Formula & Space group & Theory & Atomic volume [Å³ per atom] \\
\hline
Cs2 F5 Nb1 O1 Rb1 & I4mm & PET-OMat-S (machine-learned potential) & 22.1 \\